First-principles data

tetragonal AlInO₃ (I4/mcm) | SevenNet-0 (machine-learned potential) (remark: without LO-TO splitting) | ω_max(Γ): 878 cm-1
geikielite (MgTiO3) (R-3), at 9 GPa | PBE0 | theoretical lowest direct bandgap: 6.151 eV; vs measured: MgTiO3 (R-3) at ambient pressure: band gap = 3.7 eV (298 K)